Calculated properties

Crystal & System & Functional & Remark & Result \\
\hline
OH-terminated amorphous HfO₂ (6.7 OH nm⁻²) & (cyclopentadienyl)tris(dimethylamido)zirconium adsorbed on a full inhibitor layer of butanethiol (bound by BuSH + OH* → C4H9S* + H2O; 3.3 per nm²), less one molecule per cell,, lateral cell area: 1.19 nm² & transition-state theory on ωB97M-V//r²SCAN+rVV10 & not checked against measurements; one patch of a glass that a learned potential made; with estimated vibrations & kB T² d ln k_des/dT for molecular desorption at 250 °C 1.02 eV; log10 of the rate coefficient for molecular desorption in s⁻¹ at 150 °C 6.9; log10 of the rate coefficient for molecular desorption in s⁻¹ at 250 °C 9.2; log10 of the rate coefficient for molecular desorption in s⁻¹ at 350 °C 10.8 \\
wurtzite-type CoO(0001) surface with a bridging OH coverage of 5.7 nm⁻² (model of the native oxide of Co) & H2O adsorbed on a full inhibitor layer of ethanol (bound by EtOH + OH* → C2H5O* + H2O; 5.7 per nm²), supercell area 1.40 nm², p_gas = 10 Pa & transition-state theory on rev-vdW-DF2//r²SCAN+rVV10 & r2SCAN+rVV10 missed its lab check on layers' densities and losses; includes a rearrangement of the surface; the reference surface relaxed to a lower form; this method nearly closes the oxide's gap & log10 of the equilibrium fractional coverage of the molecular (non-dissociated) precursor state at 250 °C, ignoring its reactions -6.3 \\
(0001)-oriented wurtzite ZnO with a hydroxyl-terminated surface carrying 5.6 bridged OH groups/nm² & HfCl4 adsorbed on a full inhibitor layer of butanethiol (bound by BuSH + OH* → C4H9S* + H2O; 5.5 per nm²), less one molecule per cell,, lateral cell area: 1.44 nm² & transition-state theory on r²SCAN+rVV10 & not checked against measurements; the polar slab has an unscreened field; with estimated vibrations & kB T² d ln k_des/dT for molecular desorption at 250 °C 0.82 eV; log10 of the desorption prefactor of the molecularly adsorbed species in s⁻¹ at 250 °C 17.9; log10 of the rate coefficient for molecular desorption in s⁻¹ at 150 °C 8.2; log10 of the rate coefficient for molecular desorption in s⁻¹ at 250 °C 10.0; log10 of the rate coefficient for molecular desorption in s⁻¹ at 350 °C 11.3 \\
bare (111) face of copper & reaction CCTBA → Co2(CO)5(C6H10)* + CO* (CCTBA = dicobalt hexacarbonyl tert-butylacetylene) at a full inhibitor layer of aniline (bound by aniline → C6H6N* + ½ H2; 5.4 per nm²), supercell area 1.48 nm², p_gas = 10 Pa & transition-state theory on rev-vdW-DF2//r²SCAN+rVV10 & not checked against measurements; a product has no bond to the surface, and might desorb; a structure isn't fully relaxed; a surface atom is drawn up, over an unknown barrier; from a constrained structure, not a true saddle; its electronic state is in doubt; the product can fall back, so it assumes a further step that takes 1 s; with estimated vibrations & base-10 logarithm of the per-site net rate in s⁻¹ at 150 °C, assuming no competing reactions -27.7; base-10 logarithm of the per-site net rate in s⁻¹ at 250 °C, assuming no competing reactions -25.0; base-10 logarithm of the per-site net rate in s⁻¹ at 350 °C, assuming no competing reactions -23.2 \\
Si0.5Ge0.5(100)-(2×1), with one H on each dimer atom & reaction Ge-H* + Ru(dmbd)(CO)3 → Ge-Ru(CO)3(dmbd·H)* (Ru(dmbd)(CO)3 = tricarbonyl(2,3-dimethylbutadiene)ruthenium), 1.22 nm² cell, gas at 10 Pa & transition-state theory on HSE06-D3(BJ)//r²SCAN+rVV10 & r2SCAN+rVV10 missed its lab check on sticking probabilities; one random arrangement of the alloy; the product can fall back, so it assumes a further step that takes 1 s; the saddle may be that of another motion & base-10 logarithm of the per-site net rate in s⁻¹ at 150 °C, assuming no competing reactions -10.2; base-10 logarithm of the per-site net rate in s⁻¹ at 250 °C, assuming no competing reactions -8.7; base-10 logarithm of the per-site net rate in s⁻¹ at 350 °C, assuming no competing reactions -9.1; base-10 logarithm of the per-site net rate in s⁻¹ at 450 °C, assuming no competing reactions -9.7 \\
clean TiN (100) facet & bis(ethylcyclopentadienyl)ruthenium adsorbed on a full inhibitor layer of p-toluidine (bound by toluidine → C7H8N* + ½ H2; 5.6 per nm²), lateral cell area: 1.78 nm² & r²SCAN+rVV10 & - & smallest adsorbate–inhibitor H–H separation 2.12 Å; precursor Ru height above the top non-hydrogen atom of the undisturbed layer 4.0 Å; net Bader charge of the adsorbed molecule 0.00 e \\
bare (110) face of tungsten & reaction SiH3(NiPr2) → SiH2(NiPr2)* + H* (SiH3(NiPr2) = (diisopropylamino)silane) at a full inhibitor layer of aniline (bound by aniline → C6H6N* + ½ H2; 2.7 per nm²), supercell area 1.48 nm², p_gas = 10 Pa & transition-state theory on optB88-vdW//r²SCAN+rVV10 & not checked against measurements; a higher saddle may lie on the way; an unconfirmed saddle; assumes that the H is carried off; with estimated vibrations & base-10 logarithm of the per-site net rate in s⁻¹ at 150 °C, assuming no competing reactions 4.3; base-10 logarithm of the per-site net rate in s⁻¹ at 250 °C, assuming no competing reactions 4.3; base-10 logarithm of the per-site net rate in s⁻¹ at 350 °C, assuming no competing reactions 4.3 \\
distorted bare cubic TaN(100) surface & pentakis(dimethylamido)tantalum adsorbed, supercell area 1.54 nm², p_gas = 10 Pa & transition-state theory on optB88-vdW//r²SCAN+rVV10 & not checked against measurements; its electronic state is in doubt; the adsorbed molecule has a nearly broken bond; the ideal slab's distortion is peculiar to this cell & log10 of the equilibrium fractional coverage of the molecular (non-dissociated) precursor state at 250 °C, ignoring its reactions 0.0 \\
OH-terminated amorphous SiO₂ (4.1 OH nm⁻²) & reaction [C4H12NSi]* + Ru(cymene)(chd) → [C4H12NSi]Ru(cymene)* + chd (Ru(cymene)(chd) = (1,3-cyclohexadiene)(p-cymene)ruthenium) at a full inhibitor layer of bis(dimethylamino)dimethylsilane (bound by SiMe2(NMe2)2 + H* → SiC4H12N* + C2H7N; 2.1 per nm²), supercell area 1.45 nm², p_gas = 10 Pa & transition-state theory on r²SCAN+rVV10 & not checked against measurements; a spectator ligand has slipped on or left its metal; no saddle was found; one patch of a glass that a learned potential made; the products lie above the transition state; the slab has a lower form; with estimated vibrations & base-10 logarithm of the per-site net rate in s⁻¹ at 150 °C, assuming no competing reactions -29.7; base-10 logarithm of the per-site net rate in s⁻¹ at 250 °C, assuming no competing reactions -23.7; base-10 logarithm of the per-site net rate in s⁻¹ at 350 °C, assuming no competing reactions -19.7 \\
OH-terminated amorphous Al₂O₃ (7.2 OH nm⁻²) & reaction O-[C3H9Si]* + ZnEt2 → O-ZnEt* + [C3H9Si]Et (ZnEt2 = diethylzinc) at a full inhibitor layer of (dimethylamino)trimethylsilane (bound by SiMe3(NMe2) + H* → SiC3H9* + C2H7N; 2.7 per nm²), less one molecule per cell,, supercell area 1.11 nm², p_gas = 10 Pa & transition-state theory on r²SCAN+rVV10 & not checked against measurements; one patch of a glass that a learned potential made; the slab has a lower form; with estimated vibrations & log10 of the first-order pre-exponential factor for reaction of the adsorbed species in s⁻¹ at 250 °C 13.2; common logarithm of the forward reaction rate coefficient (per second, from the adsorbed state) at 250 °C -10.3 \\
amorphous Ta₂O₅ surface with 4.7 OH per nm², after Mo(C₆H₆)₂ adsorption via H transfer from O-H* to a C₆H₆ ligand, giving O-Mo(C₆H₆)(C₆H₆·H)* & reaction Mo(C6H6)(C6H6·H)* + H2 → Mo(C6H6·H)(H2)* + C6H6 (with the co-reactant's H-H bond parted), lateral cell area: 1.27 nm² & optB88-vdW//r²SCAN+rVV10 & not checked against measurements; one patch of a glass that a learned potential made; the slab has a lower form & overall energy change of reaction from isolated reactants to isolated products 1.15 eV \\
(110)-oriented silicon terminated with one hydrogen per topmost surface atom & GeCl4 adsorbed, lateral cell area: 1.25 nm² & optB88-vdW//r²SCAN+rVV10 & not checked against measurements & adsorption energy of the intact molecule, negative when bound -0.44 eV \\
bare (0001) face of ruthenium & RuO4 adsorbed on a full inhibitor layer of diethyl sulfide (bound by Et2S → C2H5S* + C2H5*; 2.5 per nm²), less one molecule per cell,, supercell area 1.57 nm², p_gas = 10 Pa & transition-state theory on rev-vdW-DF2//r²SCAN+rVV10 & not checked against measurements; a structure isn't fully relaxed; with estimated vibrations & log10 of the equilibrium fractional coverage of the molecular (non-dissociated) precursor state at 250 °C, ignoring its reactions 0.0 \\
bare TiC(100) & reaction Ru(tmm)(CO)3 → Ru(tmm)(CO)2* + CO* (Ru(tmm)(CO)3 = tricarbonyl(trimethylenemethane)ruthenium) at a full inhibitor layer of butanethiol (bound by BuSH → C4H9S* + H*; 2.5 per nm²), less one molecule per cell,, 1.21 nm² cell, gas at 10 Pa & transition-state theory on rev-vdW-DF2//r²SCAN+rVV10 & not checked against measurements; with estimated vibrations & common logarithm of the forward reaction rate coefficient (per second, from the adsorbed state) at 250 °C 3.8 \\
bare β-Mo2N(001) & reaction HfCl4 → HfCl3* + Cl*, lateral cell area: 1.44 nm² & rev-vdW-DF2//r²SCAN+rVV10 & not checked against measurements; its electronic state is in doubt; r2SCAN+rVV10's magnetism here may be an artefact; the product is barely a minimum; the slab has a lower form & ΔE, separated reactants → adsorbed products -2.67 eV \\
Cu2O(100) with 5.6 bridging OH per nm² (a model of copper's native oxide), carrying the product of O-H* + Mo(NtBu)2(NMe2)2 → O-Mo(NtBu)2(NMe2)* + HNMe2 & reaction Mo(NtBu)2(NMe2)* + H2 → MoH(NtBu)(NHtBu)(NMe2)*, 1.43 nm² cell & r²SCAN+rVV10 & - & lower bound on ν_imag of the transition state 670 cm⁻¹ \\
amorphous MoO3 with 4.1 OH per nm² (a model of molybdenum's native oxide) & reaction Hf(MeCp)2Me2 → C14H19Hf* + H* (by C-H scission; Hf(MeCp)2Me2 = dimethylbis(methylcyclopentadienyl)hafnium), 1.46 nm² cell & HSE06-D3(BJ)//r²SCAN+rVV10 & r2SCAN+rVV10 missed its lab check on barriers; a higher saddle may lie on the way; an unconfirmed saddle; one patch of a glass that a learned potential made & transition-state energy relative to the adsorbed state 1.44 eV; ETS relative to the separated reactants 0.50 eV \\
molybdenum (110) surface with an ordered (2×1) oxygen adlayer in three-fold hollows at half-monolayer coverage & reaction C4H9S* → C4H8 + S* + H* at a full inhibitor layer of butanethiol (bound by BuSH → C4H9S* + ½ H2; 5.0 per nm²), lateral cell area: 1.82 nm² & r²SCAN+rVV10 & - & dTS(H–O) of the bond formed in the reaction 1.33 Å; dTS(S–C) of the bond cleaved in the reaction 2.59 Å; dTS(C–H) of the bond cleaved in the reaction 1.29 Å; lower bound on ν_imag of the transition state 1360 cm⁻¹ \\
a-Si₃N₄ slab terminated by NH₂ (4.3 nm⁻²) and NH (4.3 nm⁻²) & reaction N-H* + Ir(acac)3 → N-Ir(acac)2* + Hacac (Ir(acac)3 = tris(acetylacetonato)iridium), supercell area 2.33 nm², p_gas = 10 Pa & transition-state theory on rev-vdW-DF2//r²SCAN+rVV10 & this method missed its lab check on sticking probabilities; its edge-sharing tetrahedra may be unusually reactive; one patch of a glass that a learned potential made; the slab has a lower form & base-10 logarithm of the per-site net rate in s⁻¹ at 150 °C, assuming no competing reactions -13.9; base-10 logarithm of the per-site net rate in s⁻¹ at 250 °C, assuming no competing reactions -11.9; base-10 logarithm of the per-site net rate in s⁻¹ at 350 °C, assuming no competing reactions -10.5; base-10 logarithm of the per-site net rate in s⁻¹ at 450 °C, assuming no competing reactions -9.5 \\
amorphous WO3 with 4.1 OH per nm² (a model of tungsten's native oxide), carrying the product of O-H* + Mo(NtBu)2(NMe2)2 → O-Mo(NtBu)2(NMe2)* + HNMe2 & reaction Mo(NtBu)2(NMe2)* + H2 → MoH(NtBu)(NHtBu)(NMe2)*, supercell area 1.46 nm², p_gas = 10 Pa & transition-state theory on HSE06-D3(BJ)//r²SCAN+rVV10 & not checked against measurements; one patch of a glass that a learned potential made; the precursor's own reaction is doubtful; the product can fall back, so it assumes a further step that takes 1 s; with estimated vibrations & base-10 logarithm of the per-site net rate in s⁻¹ at 150 °C, assuming no competing reactions -16.9; base-10 logarithm of the per-site net rate in s⁻¹ at 250 °C, assuming no competing reactions -13.2; base-10 logarithm of the per-site net rate in s⁻¹ at 350 °C, assuming no competing reactions -10.7; base-10 logarithm of the per-site net rate in s⁻¹ at 450 °C, assuming no competing reactions -10.1 \\
bare Co(0001) & MoCl5 adsorbed on a full inhibitor layer of ethanol (bound by EtOH → C2H5O* + ½ H2; 5.4 per nm²), 1.47 nm² cell & optB88-vdW//r²SCAN+rVV10 & not checked against measurements; it binds more strongly between the inhibitors; the adsorbed precursor is ionized, so this holds only at about one per cell & adsorption energy of the intact molecule, negative when bound -1.74 eV \\
clean (010) surface of orthorhombic NiSi (Pnma, b < a and b < c) & MoCl5 adsorbed on a full inhibitor layer of butanethiol (bound by BuSH → C4H9S* + H*; 4.4 per nm²), less one molecule per cell,, lateral cell area: 1.13 nm² & optB88-vdW//r²SCAN+rVV10 & not checked against measurements; includes a rearrangement of the surface; the reference layer relaxed to a lower form; the slab has a lower form & adsorption energy of the intact molecule, negative when bound -1.74 eV \\